compound & space group & case & theory & remark & result \\
\hline
trigonal ScY$_{6}$GaN$_{8}$ & #156 & - & r²SCAN & - & average volume per atom 16.1 A^3/atom \\
triclinic C$_{6}$H$_{6}$In$_{2}$F$_{2}$O$_{4}$ & #2 & pressurized to 0.5 GPa & r2SCAN+D3(BJ) & doubtful & harmonic average of the effective mass of holes over crystal directions 3.249 m_0 \\
Ta2Mo5Co & Pmmm & on the lattice of W2Mo5Co & r²SCAN & - & mean nearest-neighbour (NN) spacing 2.663 Å; average distance from the Ta site to its 14 nearest neighbors 2.883 Å \\
orthorhombic Pt$_{3}$Ni$_{3}$Mg$_{2}$ & #47 & - & SevenNet-0 (machine-learned potential) & - & bulk modulus K 158 GPa \\
Y4IrNi3 & I4/mmm & - & HSE06 & - & formation energy per atom -0.53 eV atom⁻¹ \\
orthorhombic Pb$_{3}$YTe$_{4}$ & #65 & - & r²SCAN & - & average volume per atom 34.3 A^3/atom \\
hexagonal LiAlO$_{2}$ & #194 & - & PBEsol+D3 & - & effective mass of electrons 0.47 m_0 \\
Hg3Zn3Se4Te2 & Cm & - & HSE06 & - & minimum distance from Te to its nearest neighbors 2.626 Å; maximum distance from Te to its first-shell neighbors 2.791 Å \\